DFT results

[DFT-r2SCAN] non-crystalline Ga-Zn oxide of metal composition Ga:Zn = 1:1, Zn atom (bonded to 3 O and 1 H; to 4 O without the defect; 2.06 Å from the defect) at an O vacancy holding two H (charge +2; as one H on metal and a hydroxyl; the missing O was bonded to 1 Ga and 2 Zn; nearest metals Ga at 1.7 Å, Zn at 2.1 Å, Zn at 2.1 Å, Zn at 2.9 Å and Zn at 3.8 Å) (remark: such values missed their lab check; a learned potential made the glass): quadrupole coupling C_Q of ⁶⁷Zn = 39.0 MHz, field-gradient asymmetry η = 0.30
[HSE06 on r2SCAN geometries] amorphous Ga-Zn oxide (Ga:Zn = 2:1), Zn atom (bonded to 4 O; 2.21 Å from the defect) at an O vacancy (charge +2; the missing O was bonded to 2 Ga and 2 Zn; nearest metals Ga at 2.1 Å, Zn at 2.2 Å, Ga at 2.4 Å, Ga at 3.5 Å and Zn at 3.5 Å) (remark: such values missed their lab check; a learned potential made the glass; includes a lasting rearrangement of the glass): quadrupole coupling C_Q of ⁶⁷Zn = 30.1 MHz
[HSE06 on r2SCAN geometries] non-crystalline InGaZnO4, Zn atom (bonded to 4 O; 3.88 Å from the defect) at an O vacancy holding one H (charge -1; as H on metal; the missing O was bonded to 1 Ga and 3 Zn; nearest metals Zn at 1.6 Å, Zn at 1.8 Å, Ga at 1.9 Å, Zn at 2.0 Å and In at 3.4 Å) (remark: such values missed their lab check; a learned potential made the glass; metals trap two of the electrons, and in HSE06 such forms are almost never as stable as charge +1): quadrupole coupling C_Q of ⁶⁷Zn = 15.5 MHz
[LAK on r2SCAN geometries] amorphous In-Ga-Zn-O (In:Ga:Zn = 2:1:3), Zn atom (bonded to 4 O; 3.33 Å from the defect) at interstitial H (charge +1; as a hydroxyl; nearest metals In at 2.6 Å, Ga at 2.6 Å, In at 2.7 Å, In at 3.1 Å and In at 3.2 Å) (remark: such values missed their lab check; a learned potential made the glass; includes a lasting rearrangement of the glass; the sign means little, as η is near 1): quadrupole coupling C_Q of ⁶⁷Zn = -24.7 MHz
[LAK on r2SCAN geometries] amorphous In-Zn oxide (In:Zn = 1:1), Zn atom (bonded to 5 O; 2.68 Å from the defect) at an O vacancy (charge +2; the missing O was bonded to 2 In and 2 Zn; nearest metals In at 2.4 Å, In at 2.7 Å, Zn at 2.7 Å, Zn at 2.7 Å and Zn at 2.7 Å) (remark: such values missed their lab check; a learned potential made the glass): quadrupole coupling C_Q of ⁶⁷Zn = 19.2 MHz
[r2SCAN with semicore states] non-crystalline Ga-Zn oxide of metal composition Ga:Zn = 1:2, Zn atom (bonded to 4 O at 1.90 to 2.07 Å), defect-free, quenched sample 4 (remark: such values missed their lab check; a learned potential made the glass): quadrupole coupling C_Q of ⁶⁷Zn = 32.5 MHz
[DFT-r2SCAN] amorphous In-Ga-Zn-O (In:Ga:Zn = 1:1:2), Zn atom (bonded to 3 O and 1 H; to 4 O without the defect; 1.71 Å from the defect) at an O vacancy holding one H (charge -1; as H on metal; the missing O was bonded to 1 In and 3 Zn; nearest metals Zn at 1.7 Å, In at 1.8 Å, Zn at 2.2 Å, Zn at 2.5 Å and Zn at 3.5 Å) (remark: such values missed their lab check; a learned potential made the glass; it may ionize in a larger cell; metals trap two of the electrons, and in HSE06 such forms are almost never as stable as charge +1): quadrupole coupling C_Q of ⁶⁷Zn = 29.6 MHz, field-gradient asymmetry η = 0.61
[LAK on r2SCAN geometries] non-crystalline In-Zn oxide of metal composition In:Zn = 1:2, Zn atom (bonded to 4 O; 3.99 Å from the defect) at interstitial H (charge +1; as a hydroxyl; nearest metals In at 2.5 Å, In at 2.5 Å, In at 2.6 Å, In at 2.7 Å and In at 3.5 Å) (remark: such values missed their lab check; a learned potential made the glass; includes a lasting rearrangement of the glass): quadrupole coupling C_Q of ⁶⁷Zn = 22.6 MHz
[LAK on r2SCAN geometries] non-crystalline In-Zn oxide of metal composition In:Zn = 1:5, Zn atom (bonded to 4 O at 1.95 to 2.02 Å), defect-free, quenched sample 3 (remark: such values missed their lab check; a learned potential made the glass): quadrupole coupling C_Q of ⁶⁷Zn = 12.6 MHz
[r2SCAN with semicore states] non-crystalline Ga-Zn oxide of metal composition Ga:Zn = 1:5, Zn atom (bonded to 4 O at 1.94 to 2.13 Å) (the lower in coupling of 2 such), defect-free, quenched sample 3 (remark: such values missed their lab check; a learned potential made the glass): quadrupole coupling C_Q of ⁶⁷Zn = 28.5 MHz
[LAK on r2SCAN geometries] amorphous In-Zn oxide (In:Zn = 1:3), Zn atom (bonded to 4 O; 2.71 Å from the defect) at interstitial H (charge -1; as H on metal; nearest metals Zn at 1.5 Å, Zn at 1.8 Å, Zn at 2.1 Å, Zn at 2.7 Å and Zn at 3.1 Å) (remark: such values missed their lab check; a learned potential made the glass; usually not the lowest form at this charge): quadrupole coupling C_Q of ⁶⁷Zn = -15.3 MHz
[DFT-r2SCAN] amorphous In-Ga-Zn oxide (In:Ga:Zn = 4:1:1), Zn atom (bonded to 4 O; to 5 O without the defect; 2.51 Å from the defect) at an O vacancy (charge +2; the missing O was bonded to 3 In and 2 Zn; nearest metals In at 2.3 Å, Zn at 2.5 Å, In at 2.5 Å, Zn at 2.5 Å and In at 2.6 Å) (remark: such values missed their lab check; a learned potential made the glass; includes a lasting rearrangement of the glass): quadrupole coupling C_Q of ⁶⁷Zn = 19.1 MHz, field-gradient asymmetry η = 0.69
[DFT-r2SCAN] amorphous In-Ga-Zn-O (In:Ga:Zn = 2:3:1), Zn atom (bonded to 4 O; 2.80 Å from the defect) at an O vacancy (charge 0; the missing O was bonded to 1 In, 2 Ga and 1 Zn; nearest metals In at 1.6 Å, Ga at 1.7 Å, Ga at 2.3 Å, Zn at 2.8 Å and Ga at 3.4 Å) (remark: such values missed their lab check; a learned potential made the glass): quadrupole coupling C_Q of ⁶⁷Zn = 39.1 MHz, field-gradient asymmetry η = 0.52
[LAK on r2SCAN geometries] amorphous Ga-Zn oxide (Ga:Zn = 5:1), Zn atom (bonded to 5 O; to 4 O without the defect; 3.83 Å from the defect) at an O vacancy holding one H (charge -1; as H on metal; the missing O was bonded to 3 Ga; nearest metals Ga at 1.8 Å, Ga at 1.8 Å, Ga at 2.5 Å, Ga at 3.4 Å and Ga at 3.7 Å) (remark: such values missed their lab check; a learned potential made the glass; metals trap two of the electrons): quadrupole coupling C_Q of ⁶⁷Zn = 18.6 MHz
[DFT-r2SCAN] amorphous In-Ga-Zn-O (In:Ga:Zn = 1:3:2), Zn atom (bonded to 3 O and 1 H; to 4 O without the defect; 1.66 Å from the defect) at an O vacancy holding two H (charge 0; as two H on metals; the missing O was bonded to 2 Ga and 2 Zn; nearest metals Zn at 1.9 Å, Ga at 2.0 Å, Ga at 2.1 Å, Zn at 2.4 Å and Zn at 3.4 Å) (remark: such values missed their lab check; a learned potential made the glass): quadrupole coupling C_Q of ⁶⁷Zn = -17.3 MHz, field-gradient asymmetry η = 0.49
[HSE06 on r2SCAN geometries] amorphous In-Ga-Zn-O (In:Ga:Zn = 5:1:6), Zn atom (bonded to 5 O; 3.95 Å from the defect) at an O vacancy holding one H (charge -1; as H on metal; the missing O was bonded to 1 In, 1 Ga and 2 Zn; nearest metals Ga at 1.5 Å, Zn at 1.9 Å, In at 2.0 Å, Zn at 2.7 Å and Zn at 2.8 Å) (remark: such values missed their lab check; a learned potential made the glass; it may ionize in a larger cell; metals trap two of the electrons, and in HSE06 such forms are almost never as stable as charge +1): quadrupole coupling C_Q of ⁶⁷Zn = 18.5 MHz
[LAK on r2SCAN geometries] amorphous In-Ga-Zn oxide (In:Ga:Zn = 1:1:4), Zn atom (bonded to 4 O at 1.95 to 2.07 Å), defect-free, quenched sample 6 (remark: such values missed their lab check; a learned potential made the glass; the sign means little, as η is near 1): quadrupole coupling C_Q of ⁶⁷Zn = 12.9 MHz
[LAK on r2SCAN geometries] amorphous In-Ga-Zn-O (In:Ga:Zn = 1:3:6), Zn atom (bonded to 4 O; 2.67 Å from the defect) at interstitial H (charge -1; as a hydroxyl; nearest metals Zn at 2.2 Å, Zn at 2.4 Å, Ga at 2.4 Å, Zn at 2.7 Å and Zn at 2.8 Å) (remark: such values missed their lab check; a learned potential made the glass; metals trap two of the electrons, and in HSE06 such forms are almost never as stable as charge +1; includes a lasting rearrangement of the glass): quadrupole coupling C_Q of ⁶⁷Zn = -16.2 MHz
[r2SCAN with semicore states] amorphous In-Ga-Zn-O (In:Ga:Zn = 3:2:1), Zn atom (bonded to 5 O at 1.99 to 2.21 Å), defect-free, quenched sample 8 (remark: such values missed their lab check; a learned potential made the glass): quadrupole coupling C_Q of ⁶⁷Zn = 11.5 MHz
[DFT-r2SCAN] amorphous In-Ga-Zn-O (In:Ga:Zn = 2:1:2), Zn atom (bonded to 4 O; 3.67 Å from the defect) at interstitial H (charge -1; as H on metal; nearest metals Zn at 1.7 Å, Ga at 2.0 Å, Zn at 2.0 Å, Ga at 3.1 Å and Zn at 3.2 Å) (remark: such values missed their lab check; a learned potential made the glass; usually not the lowest form at this charge; the sign means little, as η is near 1): quadrupole coupling C_Q of ⁶⁷Zn = -17.1 MHz, field-gradient asymmetry η = 0.92
[HSE06 on r2SCAN geometries] amorphous In-Ga-Zn-O (In:Ga:Zn = 1:4:1), Zn atom (neighbours O at 1.91, 2.23 and 2.26 Å; H at 1.73 Å; nearest metal Ga at 2.91 Å; 1.73 Å from the defect) at an O vacancy holding two H (charge 0; as two H on metals; the missing O was bonded to 1 In, 1 Ga and 1 Zn; nearest metals Zn at 2.1 Å, Ga at 2.2 Å, In at 2.6 Å, Ga at 2.8 Å and Zn at 3.1 Å) (remark: such values missed their lab check; a learned potential made the glass): quadrupole coupling C_Q of ⁶⁷Zn = -35.5 MHz, field-gradient asymmetry η = 0.86
[LAK on r2SCAN geometries] non-crystalline In-Zn oxide of metal composition In:Zn = 5:1, Zn atom (bonded to 5 O at 1.96 to 2.15 Å), defect-free, quenched sample 6 (remark: such values missed their lab check; a learned potential made the glass; the sign means little, as η is near 1): quadrupole coupling C_Q of ⁶⁷Zn = 10.4 MHz
[LAK on r2SCAN geometries] amorphous In-Ga-Zn-O (In:Ga:Zn = 2:1:1), Zn atom (bonded to 5 O; 3.92 Å from the defect) at an O vacancy holding one H (charge -1; as H on metal; the missing O was bonded to 1 Ga and 2 Zn; nearest metals Zn at 1.6 Å, Ga at 1.6 Å, Zn at 2.6 Å, Zn at 2.7 Å and Zn at 3.4 Å) (remark: such values missed their lab check; a learned potential made the glass; it may ionize in a larger cell; metals trap two of the electrons, and in HSE06 such forms are almost never as stable as charge +1): quadrupole coupling C_Q of ⁶⁷Zn = -25.1 MHz
[HSE06 on r2SCAN geometries] non-crystalline In-Zn oxide of metal composition In:Zn = 2:1, Zn atom (bonded to 4 O; 3.26 Å from the defect) at an O vacancy (charge +2; the missing O was bonded to 3 In; nearest metals In at 2.1 Å, In at 2.5 Å, In at 2.8 Å, Zn at 3.0 Å and Zn at 3.3 Å) (remark: such values missed their lab check; a learned potential made the glass; includes a lasting rearrangement of the glass): quadrupole coupling C_Q of ⁶⁷Zn = -10.7 MHz